Calculated properties

crystal, case, method, remark, desorption energy of the etching product [eV]
amorphous HfO₂ with 6.7 F/nm², "reaction HfH4* → Hf vacancy + HfH4(g) at a top Hf atom (originally bonded to 5 F and 1 O), 1.19 nm² cell", RPBE//r²SCAN+rVV10, "not checked against measurements; one patch of a glass that a learned potential made; the surface is metastable, as it has a lower form", 3.58